DFT results

* In2Ti3V (space group P-3m1, no. 164): r2SCAN states at the Fermi level 0.68 per eV per atom